Simulation summary

r2SCAN on HSE06 geometries gives a pair made of a F substitutional on O and a N substitutional on O (FO–NO) in ordered Hf$_{0.5}$Zr$_{0.5}$O$_2$ [Pc] (polar orthorhombic phase, Hf and Zr in alternate (001) planes, charge +1, spin 1/2, on the O site with 1 Hf and 2 Zr at a mean 2.11 Å and the O site with 2 Hf and 1 Zr at a mean 2.11 Å, about C1 symmetry, nucleus: O with 2 Zr at 2.03 to 2.14 Å and 1 Hf at 2.14 Å, 2.82 Å from the atom with the most spin) (remark: this charge is never the stable one; in a test radical the isotropic part was over 25% off the all-electron value) an isotropic ¹⁷O hyperfine coupling a of -10.4 MHz and an axial ¹⁷O hyperfine coupling b (A∥ = a + 2b) of -4.32 MHz.
DFT (r2SCAN) gives a Ga atom (bonded to 5 O; 3.81 Å from the defect) at an O vacancy (charge 0; the missing O was bonded to 3 Ga; nearest metals Ga at 1.6 Å, Ga at 1.7 Å, Ga at 1.8 Å, Ga at 3.2 Å and Ga at 3.4 Å) in a-Ga$_2$O$_3$ (remark: not checked against measurements; a learned potential made the glass; with the core hole its sign may differ) an initial-state Ga 1s binding-energy shift (relative to its element's mean in the defect-free film) of 0.00 eV and an initial-state Ga 1s binding-energy shift (relative to the same atom without the defect) of 0.13 eV.
RPBE on r2SCAN geometries predicts that dissolved K in TiSi [Pnma] (rich limits set by the pure elements or spontaneous vacancies, ignoring other compounds) (remark: the same calculation in r2SCAN missed its lab check; this route is in doubt) has an equilibrium activation energy of diffusion by Si vacancies, from its most stable site (Ti-rich) of 1.71 eV and an equilibrium activation energy of diffusion by Si vacancies, from its most stable site (Si-rich) of 5.55 eV.
hybrid DFT (HSE06) gives a Tc substitutional on Si (TcSi) in β-Si$_3$N$_4$ (charge +1, spin 1, about Cs symmetry, nucleus: Si with 4 N at 1.71 to 1.75 Å, 3.13 Å from the atom with the most spin) a net spin on the atom (in its Voronoi cell) of 0.008 electrons, a net s spin on the atom (in its PAW sphere) of 0.002 electrons, a net p spin on the atom (in its PAW sphere) of 0.005 electrons and a net d spin on the atom (in its PAW sphere) of 0.002 electrons.
DFT (r2SCAN) predicts that C substituting for Si close to the interface between SiO$_2$ and 4H-SiC(1$\bar{1}$00) (layer: amorphous SiO$_2$, distance from interface 1: 5.8 Å, bonded atoms: 4 O) (remark: one site in one model; one charge is only metastable; includes a wider rearrangement of the stack; not converged with the cell's size; its depth differs with its charge; the same calculation in HSE06 missed its lab check) has a transition level above valence band of 4H-SiC (+1/0) of -0.42 eV and a transition level above valence band of 4H-SiC (0/-1) of 3.60 eV.
rev-vdW-DF2 gives an ordered monolayer of the alcohol C8H18O (R-OH → RO* + ½ H2, R = octyl) on (110) face of bare molybdenum (4.77 × 10¹⁴ molecules/cm², 1 per cell) (remark: this kind of calculation missed its lab check) a monolayer thickness (from the uncoated surface's top atom to the molecules', not counting H) of 10.0 Å.
DFT (r2SCAN) predicts that a pair made of a Mg substitutional on B and a N antisite on the B site (MgB–NB) in h-BN [P6$_3$/mmc] (at the measured lattice, charge 0, C1 symmetry, atom: the defect's N, with 3 N as neighbours) has an on-site force constant (stiffest axis, with all other atoms held) of 61.4 eV/Å², an on-site force constant (middle axis, with all other atoms held) of 48.6 eV/Å² and an on-site force constant (softest axis, with all other atoms held) of 4.95 eV/Å².
DFT (PBEsol) predicts that random substitution of aluminum by niobium in cubic AlNb$_3$ [Pm$\bar{3}$n] (Al-site fraction 25%, overall site fraction 6.2/100) has a density of 7.68 g/cm³ and a volume change from the perfect crystal with as many sites (uncertain by 0.5 points or more) of 1.1 %.
HSE06 on r2SCAN geometries predicts that Zn$_2$SnO$_4$ (P$_{4122}$) with 3.12% of the O sites occupied by F (1.5×10²¹ cm⁻³) (periodic array of neutral dopants, site beside 3 Zn and 1 Sn, at the undoped r2SCAN lattice, site symmetry 1, no SOC) (remark: not checked against measurements) has a calculated band gap of the undoped host of 3.226 eV.
RPBE on rescaled r2SCAN geometries gives Ar trapped at a vacancy of Al in TiAl3 [I4/mmm] (the lowest of the inequivalent Al sites, Ar next to 4 Ti and 8 Al, including the vacancy's formation, Ar taken from Ar gas, removed Al referred to the pure element) (remark: not checked against measurements) a solution energy (without zero-point energy) of 6.31 eV and a solution energy (with zero-point energy from r2SCAN) of 6.34 eV.
hybrid DFT (HSE06) predicts that a copper dopant on a boron site in c-BAs (overall spin moment 1 μB when the defect charge is -1, 0 μB when it is -2) (remark: such values missed their lab check) has a relaxation energy (charge -1, from the geometry of charge -2) of 0.11 eV, a Huang Rhys factor (charge -1, from the geometry of charge -2) of 4.7, an effective phonon energy (charge -1, along the -1/-2 configuration coordinate) of 23 meV, a relaxation energy (charge -2, from the geometry of charge -1) of 0.11 eV, a Huang Rhys factor (charge -2, from the geometry of charge -1) of 4.7 and an effective phonon energy (charge -2, along the -1/-2 configuration coordinate) of 23 meV.
DFT (r2SCAN) predicts that interstitial H near the orthorhombic Hf$_{0.5}$Zr$_{0.5}$O$_2$(100)/amorphous Al$_2$O$_3$ interface (0.1 Å inside a-Al$_2$O$_3$ from interface 1, coordinated by 1 O (q = +1) or 2 Al (q = -1)) (remark: one site in one model; a metastable level in HSE06; the H stays a proton, with its electrons on the stack's own atoms; the same calculation in HSE06 missed its lab check) has a transition level above valence band of orthorhombic Hf0.5Zr0.5O2 (+1/0) of 4.32 eV.
hybrid DFT (HSE06) gives a pair made of a Hf substitutional on Al and a Mg substitutional on Al (HfAl–MgAl) in wurtzite AlN (charge -1, spin 1/2, about Cs symmetry, nucleus: N with 3 Al at 1.87 to 1.89 Å and 1 Hf at 2.12 Å, 2.12 Å from the atom with the most spin) (remark: rough, as it's sensitive to the k-mesh) a principal ¹⁴N hyperfine value (smallest in size) of 4.50 MHz, a principal ¹⁴N hyperfine value (middle in size) of 4.70 MHz, a principal ¹⁴N hyperfine value (largest in size) of 8.43 MHz and a core-polarization part of the isotropic ¹⁴N hyperfine coupling of -0.62 MHz.
DD-r2SCAN predicts that a pair made of a Zn substitutional on In and the In vacancy (ZnIn–VIn) in bixbyite In$_2$O$_3$ (at In sites with 6 O neighbors (average 2.18 Å) and 6 O neighbors (average 2.19 Å), spin moment 4 μB in the +2 charge state and 3 μB in the +1 charge state) (remark: the same atoms are lower as another defect; the spin is unsure; such values missed their lab check) has an emission width at 0 K (electron capture at charge +2) of 0.48 eV.
harmonic transition-state theory on optB88-vdW//rev-vdW-DF2 gives the Si$_2$H$_6$* → 2SiH$_3$* step on Si-terminated Mo$_3$Si(110) + 5.9 I/nm² (slab area 1.35 × 10⁻¹⁴ cm² per cell) (remark: the same calculation in rev-vdW-DF2 missed its lab check on clean surfaces' barriers; an adsorbed state may be short-lived; the layer rearranges into a higher form than its reference, and a lower one may exist) a log10 of the backward rate constant in s⁻¹ (300 °C, per site at unit coverages) of 5.9.
PW6B95-D3(BJ)//ωB97X-D3(BJ) gives Zr(NH$_2$)Cl$_3$ + NH$_3$ → Zr(NH$_2$)$_2$Cl$_2$ + HCl (gas-phase protonolysis) (remark: the same calculation in ωB97M-V missed its lab check on activation energies; the saddle lies below the separated products; a lower saddle may exist) an activation enthalpy at 298 K (from separated reactants, singlet path) of 81.2 kJ/mol.